Calculated properties

Task: estimate the RPBE//r²SCAN+rVV10 result for the etch step (*NH)2(*O)SiF + H2O(g) → (*NH)(*O)SiF(OH) + *NH2 (H2O breaking the Si-N back bond; NH in place of two of the site's O neighbours) on α-cristobalite SiO2(101) with 4.9 Q3 silanols per nm² (A = 1.63 nm² per surface cell) (remark: r2SCAN+rVV10 missed its lab check on barriers).
Answer: activation energy from the adsorbed state 1.46 eV, TS energy relative to separated reactants 1.13 eV and reverse barrier from an intermediate 0.66 eV

Task: estimate the RPBE//r²SCAN+rVV10 result for the reaction SiH2Cl* → SiHCl* + H* (decomposition of an adsorbed fragment; the group's H moves to a surface Si atom that is bonded to its site, and its Si atom bonds to a surface Si atom that is bonded to its site) at neighbouring atoms of two dimers in one row (Si-SiH2Cl and Si-Cl) on otherwise bare Si(001)-(2×1) (lateral cell area of 2.36 nm²) (remark: r2SCAN+rVV10 missed its lab check on barriers; a bare dimer is flat rather than buckled in some state).
Answer: activation energy Ea 0.62 eV and reverse barrier 0.56 eV